DFT results

27R-SiC (space group No. 160), -3% axial strain in the [1-100] direction; MEAM (force field); lowest ω_opt(Γ) (< 0 if imaginary): 85.87 cm⁻¹
BaHf2As2 (space group I4/mmm); PET-MAD-S 1.6 (machine-learned potential); cell volume per atom: 25.5 Å3/atom
LiBaSeH (space group No. 129); MACE-MPA-0 (machine-learned potential); C11: 53.20 GPa; C12: 54.25 GPa; C13: 0.67 GPa; C33: 44.13 GPa; C44: -7.05 GPa
ordered In0.5Al0.5P0.25Sb0.75 (space group No. 160); HSE06; cell volume per atom: 29.7 Å3/atom
NaGeSb (space group P3m1); PBEsol (remark: without LO-TO splitting); highest phonon wavenumber at q = 0 (without LO–TO splitting): 222 cm⁻¹
SnGeN2 (space group I-42d); PBEsol; lowest ω_opt(Γ) (< 0 if imaginary): -232.3 cm⁻¹
TiNb5 (space group No. 65); PBEsol; cell volume per atom: 17.3 Å3/atom
MoPt3 (space group No. 139); r2SCAN+rVV10; theoretical E_gap: 0.00 eV